## ZrHg₂ (space group I4/mmm)
r²SCAN+rVV10 results
volume: 21.0 Å³/atom

## CaLaBe₂Si₂ (space group P-3m1)
r2SCAN meta-GGA results
volume: 19.8 Å³/atom

## TiNbB₄ (space group P6/mmm)
r2SCAN meta-GGA results
volume: 8.9 Å³/atom

## LaAu₂Al₂ (space group I4/mmm)
DFT (PBEsol) results
volume: 20.6 Å³/atom